At the DD-PBE0 on HSE06 geometries level, the Mo_Hf defect in baddeleyite-type hafnium oxide (charge -2, spin 1, about C1 symmetry, nucleus: Hf with 7 O at 2.03 to 2.25 Å, 3.16 Å from the atom with the most spin) (remark: hardly checked against measurements for such a metal; this charge is never the stable one; the isotropic part lacks core polarization) shows an isotropic component of the ¹⁷⁷Hf hyperfine tensor of 11.7 MHz and a ¹⁷⁷Hf dipolar HFC A_dip (A∥ = A_iso + 2A_dip) of 0.25 MHz.